We ran r²SCAN+U on Bi2CuPdO6 (space group P2_1/c, #14) and found that its Cu-site μ_spin magnitude (incl. SOC) is 0.63 μB. We ran r²SCAN+rVV10 on Tl2PbPuSe4 (space group P2/m, #10) and found that its Pu-site μ_spin magnitude (incl. SOC) is 4.12 μB. When Fe2TcI8 (space group C2/m, #12) is calculated with r²SCAN+U+rVV10, the Fe-site μ_spin magnitude (incl. SOC) is 3.51 μB and the Tc-site μ_spin magnitude (incl. SOC) is 2.30 μB. When Rb2K2IrO4 (space group C2/m, #12) is calculated with DFT-r2SCAN, the Ir-site μ_spin magnitude (incl. SOC) is 1.12 μB and the O-site μ_spin magnitude (incl. SOC) is 0.26 μB. When Rb3CeAc2O6 (space group C2/m, #12) is calculated with r²SCAN+U, the Ce-site μ_spin magnitude (incl. SOC) is 0.92 μB and the total ms (with SOC) is 0.99 μB per formula unit. When Gd2Te4SO14 (space group P-1, #2) is calculated with DFT-r2SCAN, the Gd-site μ_spin magnitude (incl. SOC) is 6.83 μB. When CmTc2O8 (space group Fm-3m, #225) is calculated with DFT-r2SCAN, the abs(ms) on Cm (SOC) is 6.28 μB and the total ms (with SOC) is 6.31 μB per formula unit. We ran r²SCAN+U on BiMn3(BO3)4 (space group C2, #5) and found that its Mn-site μ_spin magnitude (incl. SOC) is 3.35 μB and its total ms (with SOC) is 4.00 μB per formula unit.